{"formula": "Si adatom on Ni/Si-terminated δ-Ni2Si(001)", "case": "most stable termination, unreconstructed", "xc": "DFT (r2SCAN)", "remark": "this method missed its lab check on pure metals' adatoms; its lowest form is Ni vacancy plus Si adatom plus Ni adatom; this ideal face wouldn't be stable in equilibrium", "hopping barrier along [010] [eV]": 0.65, "diffusion activation energy Q = E_f + E_m along [010], stoichiometric crystal at 300 °C [eV]": 1.44, "migration energy in the [010] direction referenced to the lowest metastable state on the path [eV]": 0.57, "saddle-point energy for hopping along [010], referenced to the unreconstructed defect [eV]": 0.57, "migration energy perpendicular to [010] [eV]": 0.82, "total activation energy of diffusion (E_form + E_mig), direction perpendicular to [010], stoichiometric crystal at 300 °C [eV]": 1.62}
{"formula": "nickel monoaluminide (NiAl)", "sg": "Pm3̄m, No. 221", "case": "vanadium diffusion by exchange with a vacancy, substitutional on the Al site, paired with V_Al", "xc": "optB86b-vdW on r2SCAN geometries", "remark": "not checked against measurements; activation energies built on it missed their lab check", "activation energy for migration in three dimensions [eV]": 2.21, "energy of the highest solute–vacancy exchange transition state above the lowest-energy solute–vacancy pair [eV]": 2.21}